a-InGaO (In:Ga = 2:1), O atom (bonded to 1 In and 2 Ga; 2.71 Å from the defect) at interstitial H (charge -1; as H on metal; nearest metals Ga at 1.5 Å, In at 2.5 Å, Ga at 2.6 Å, Ga at 3.1 Å and In at 3.4 Å) | r2SCAN (remark: not checked against measurements; a learned potential made the glass; usually not the lowest form at this charge; includes a lasting rearrangement of the glass; without the cell's charged background, about 0.2 eV higher per unit of positive charge; with the core hole its sign may differ) | initial-state O 1s binding-energy shift (relative to its element's mean in the defect-free film) 0.12 eV | initial-state O 1s binding-energy shift (relative to the same atom without the defect) 0.28 eV
amorphous multicomponent oxide with In, Ga and Zn cations in a mole ratio of 1:2:1, O atom (bonded to 2 Ga and 1 Zn; 2.77 Å from the defect) at interstitial H (charge -1; as a hydroxyl; nearest metals Zn at 2.3 Å, Ga at 2.6 Å, In at 2.7 Å, In at 2.7 Å and In at 2.8 Å) | r2SCAN (remark: not checked against measurements; a learned potential made the glass; metals trap two of the electrons, and in HSE06 such forms are almost never as stable as charge +1; includes a lasting rearrangement of the glass; without the cell's charged background, about 0.2 eV higher per unit of positive charge; with the core hole its sign may differ) | initial-state O 1s binding-energy shift (relative to its element's mean in the defect-free film) 0.17 eV | initial-state O 1s binding-energy shift (relative to the same atom without the defect) 0.29 eV
a-GaZnO (Ga:Zn = 1:2), O atom (bonded to 2 Ga and 2 Zn; 3.23 Å from the defect) at interstitial H (charge -1; as a hydroxyl; nearest metals Zn at 2.4 Å, Zn at 2.4 Å, Zn at 2.4 Å, Zn at 2.7 Å and Ga at 2.9 Å) | r2SCAN (remark: not checked against measurements; a learned potential made the glass; it may ionize in a larger cell; metals trap two of the electrons, and in HSE06 such forms are almost never as stable as charge +1; includes a lasting rearrangement of the glass; without the cell's charged background, about 0.2 eV higher per unit of positive charge; with the core hole its sign may differ) | initial-state O 1s binding-energy shift (relative to its element's mean in the defect-free film) -0.09 eV | initial-state O 1s binding-energy shift (relative to the same atom without the defect) -0.16 eV
a-InGaO (In:Ga = 3:1), O atom (bonded to 3 In and 1 Ga; 3.97 Å from the defect) at interstitial H (charge +1; as a hydroxyl; nearest metals Ga at 2.5 Å, In at 2.5 Å, In at 2.6 Å, In at 2.6 Å and In at 3.1 Å) | r2SCAN (remark: not checked against measurements; a learned potential made the glass; without the cell's charged background, about 0.2 eV higher per unit of positive charge; with the core hole its sign may differ) | initial-state O 1s binding-energy shift (relative to its element's mean in the defect-free film) -0.03 eV | initial-state O 1s binding-energy shift (relative to the same atom without the defect) 0.18 eV
amorphous InGaZnO4 (cooled at 3 K/ps), O atom (bonded to 1 In, 1 Ga and 2 Zn; 2.65 Å from the defect) at an O vacancy with one H 2.4 Å away (charge -1; as H on metal; the missing O was bonded to 2 Ga and 1 Zn; the metals nearest to the vacant site are Zn at 1.4 Å, Ga at 1.4 Å, Ga at 2.0 Å, Zn at 3.4 Å and Zn at 3.7 Å) | r2SCAN (remark: not checked against measurements; a learned potential made the glass; it may ionize in a larger cell; metals trap two of the electrons, and in HSE06 such forms are almost never as stable as charge +1; without the cell's charged background, about 0.2 eV higher per unit of positive charge; with the core hole its sign may differ) | initial-state O 1s binding-energy shift (relative to its element's mean in the defect-free film) 0.11 eV | initial-state O 1s binding-energy shift (relative to the same atom without the defect) 0.38 eV
amorphous multicomponent oxide with In, Ga and Zn cations in a mole ratio of 2:3:1, O atom (bonded to 1 In and 2 Ga; to 3 Ga without the defect; 1.45 Å from the defect) at an O vacancy (charge +2; the missing O was bonded to 1 In and 2 Ga; nearest metals In at 1.9 Å, Ga at 2.5 Å, Ga at 2.6 Å, Ga at 3.0 Å and Ga at 3.3 Å) | r2SCAN (remark: not checked against measurements; a learned potential made the glass; without the cell's charged background, about 0.2 eV higher per unit of positive charge; with the core hole its sign may differ) | initial-state O 1s binding-energy shift (relative to its element's mean in the defect-free film) 0.32 eV | initial-state O 1s binding-energy shift (relative to the same atom without the defect) -0.23 eV
amorphous multicomponent oxide with In, Ga and Zn cations in a mole ratio of 1:1:2, O atom (bonded to 4 Zn; 3.11 Å from the defect) at an O vacancy with one H 3.7 Å away (charge -1; as H on metal; the missing O was bonded to 2 Ga and 1 Zn; the metals nearest to the vacant site are Zn at 1.4 Å, In at 1.9 Å, Zn at 2.3 Å, Ga at 3.0 Å and Zn at 3.3 Å) | r2SCAN (remark: not checked against measurements; a learned potential made the glass; metals trap two of the electrons, and in HSE06 such forms are almost never as stable as charge +1; without the cell's charged background, about 0.2 eV higher per unit of positive charge; with the core hole its sign may differ) | initial-state O 1s binding-energy shift (relative to its element's mean in the defect-free film) -0.04 eV | initial-state O 1s binding-energy shift (relative to the same atom without the defect) 0.19 eV
a-InGaO (In:Ga = 1:1), O atom (bonded to 1 In and 2 Ga; 2.52 Å from the defect) at an O vacancy holding one H (charge +1; as H on metal; the missing O was bonded to 1 In and 2 Ga; nearest metals Ga at 1.6 Å, In at 2.2 Å, Ga at 2.8 Å, In at 3.4 Å and Ga at 3.6 Å) | r2SCAN (remark: not checked against measurements; a learned potential made the glass; includes a lasting rearrangement of the glass; without the cell's charged background, about 0.2 eV higher per unit of positive charge; with the core hole its sign may differ) | initial-state O 1s binding-energy shift (relative to its element's mean in the defect-free film) 0.13 eV | initial-state O 1s binding-energy shift (relative to the same atom without the defect) 0.50 eV